First-principles data

## a 4-layer stack of H-MoTe2 in AbA BcB CaC AbA stacking, sites lettered from the bottom, anions in capitals, in an applied vertical field D/ε0, positive upward, atoms held fixed
HSE06 on r2SCAN+rVV10 geometries results
remark: not checked against measurements
theoretical band gap at -2 V/nm: 1.137 eV
theoretical band gap at 0 V/nm: 1.336 eV
theoretical band gap at 2 V/nm: 0.823 eV